Computed values

1. Ga2GeSe in I-42d: HSEsol magnetic moment 0.00 μB per atom